Calculated properties

rev-vdW-DF2 gives an ordered monolayer of the alcohol C8H18O (R-OH → RO* + ½ H2, R = octyl) on clean Mo(110) (4.77 × 10¹⁴ molecules/cm², 1 per cell) a number of gauche defects in the chains of 0 per cell, a mean molecule–substrate bond count of 3 per molecule and a bond length ⟨r(O_mol–Mo_surf)⟩ of 2.21 Å.
rev-vdW-DF2 gives an ordered monolayer of the amine C12H27N (R-NH2 → RNH2*, R = dodecyl) on bare α-Al2O3(1-102) (4.11 molecules per nm², 1 per cell) a number of gauche defects in the chains of 0 per cell, a mean molecule–substrate bond count of 1 per molecule and a d(N_mol–Al_surf) of 2.02 Å.
rev-vdW-DF2 predicts that an ordered monolayer of the amine C8H19N (R-NH2 → RNH2*, R = octyl) on adsorbate-free rutile-type SnO2(110) (3.11 × 10¹⁴ molecules/cm², 2 per cell) (remark: sensitive to the slab's thickness) has a number of gauche defects in the chains of 0 per cell, a mean molecule–substrate bond count of 1 per molecule and a bond length ⟨r(N_mol–Sn_surf)⟩ of 2.28 Å.
rev-vdW-DF2 predicts that an ordered monolayer of the carboxylic acid C9H18O2 (R-COOH → RCOO* + ½ H2, R = octyl) on pristine ZrN(100) (4.77 × 10¹⁴ molecules/cm², 1 per cell) has a number of gauche defects in the chains of 0 per cell, a mean molecule–substrate bond count of 2 per molecule and a bond length ⟨r(O_mol–Zr_surf)⟩ of 2.20 Å.
rev-vdW-DF2 gives an ordered monolayer of the carboxylic acid C12H25NO2 (R-COOH → RCOO* + ½ H2, R = 11-aminoundecyl) on clean Ni(111) (4.81 × 10¹⁴ molecules/cm², 1 per cell) a number of gauche defects in the chains of 0 per cell, a mean molecule–substrate bond count of 2 per molecule and a bond length ⟨r(O_mol–Ni_surf)⟩ of 1.94 Å.
rev-vdW-DF2 gives an ordered monolayer of the alcohol C10H5F17O (R-OH → RO* + ½ H2, R = 1H,1H,2H,2H-perfluorodecyl) on pristine TiN(100) (3.74 × 10¹⁴ molecules/cm², 2 per cell) a number of gauche defects in the chains of 0 per cell, a mean molecule–substrate bond count of 1 per molecule and a bond length ⟨r(O_mol–Ti_surf)⟩ of 1.84 Å.
rev-vdW-DF2 predicts that an ordered monolayer of the amine C4H11N (R-NH2 → RNH2*, R = butyl) on clean Ta(110) (5.21 × 10¹⁴ molecules/cm², 2 per cell) has a number of gauche defects in the chains of 0 per cell, a mean molecule–substrate bond count of 1 per molecule and a bond length ⟨r(N_mol–Ta_surf)⟩ of 2.33 Å.
rev-vdW-DF2 predicts that an ordered monolayer of the thiol C6H5F9S (R-SH → RS* + ½ H2, R = 1H,1H,2H,2H-perfluorohexyl) on pristine RuAl(110) (3.19 × 10¹⁴ molecules/cm², 2 per cell) (remark: r2SCAN+rVV10's magnetism here may be an artefact) has a number of gauche defects in the chains of 0 per cell, a mean molecule–substrate bond count of 2 per molecule and a bond length ⟨r(S_mol–Ru_surf)⟩ of 2.33 Å.
rev-vdW-DF2 gives an ordered monolayer of the carboxylic acid C12H24O3 (R-COOH → RCOO* + ½ H2, R = 11-hydroxyundecyl) on clean Co(0001) (4.76 × 10¹⁴ molecules/cm², 1 per cell) a number of gauche defects in the chains of 0 per cell, a mean molecule–substrate bond count of 2 per molecule and a bond length ⟨r(O_mol–Co_surf)⟩ of 1.98 Å.
rev-vdW-DF2 gives an ordered monolayer of the phosphonic acid C4H11O3P (R-PO(OH)2 → RPO3H* + H*, R = butyl, H* on a surface anion) on pristine GaN(10-10) (3.04 × 10¹⁴ molecules/cm², 1 per cell) (remark: protons moved, so the layer isn't quite the equation's product) a number of gauche defects in the chains of 0 per cell, a mean molecule–substrate bond count of 2 per molecule and a bond length ⟨r(O_mol–Ga_surf)⟩ of 1.85 Å.
rev-vdW-DF2 predicts that an ordered monolayer of the alkene C14H28 (Ge-H* + R-CH=CH2 → Ge-CH2CH2R*, R = dodecyl) on hydrogen-terminated germanium (111) surface with a single hydrogen atom on every outermost germanium atom (3.61 × 10¹⁴ molecules/cm², 1 per cell) has a number of gauche defects in the chains of 0 per cell, a mean molecule–substrate bond count of 1 per molecule and a d(C_mol–Ge_surf) of 2.01 Å.
rev-vdW-DF2 gives an ordered monolayer of the carboxylic acid C19H38O2 (R-COOH → RCOO* + H*, R = octadecyl, H* on a surface anion) on uncoated wurtzite-phase ZnO (10-10) (3.98 × 10¹⁴ molecules/cm², 2 per cell) a number of gauche defects in the chains of 0 per cell, a mean molecule–substrate bond count of 1.5 per molecule and a bond length ⟨r(O_mol–Zn_surf)⟩ of 1.97 Å.
rev-vdW-DF2 predicts that an ordered monolayer of the silanetriol C4H12O3Si (O-H* + R-Si(OH)3 → O-Si(OH)2R* + H2O, R = butyl) on hydroxylated (001) surface of monoclinic HfO2, with 7.6 bridging OH per square nanometre (3.79 × 10¹⁴ molecules/cm², 1 per cell) (remark: the silanes aren't cross-linked) has a number of gauche defects in the chains of 0 per cell, a mean molecule–substrate bond count of 2 per molecule, a d(Si_mol–O_surf) of 1.65 Å and a d(O_mol–Hf_surf) of 2.40 Å.